First-principles data

Lu₂Mo₂O₇ (space group I4₁/a); r2SCAN+U; r²SCAN+U fraction of the positive part of CTE(300 K) compensated by modes with γi < 0: 0.00 %
perovskite YTiO₃ (space group Pnma); r2SCAN+U; r²SCAN+U fraction of the positive part of CTE(300 K) compensated by modes with γi < 0: 0.00 %; average linear thermal expansion coefficient at 300 K from r2SCAN+U in the full quasi-harmonic approximation: 10.7 ×10⁻⁶ K⁻¹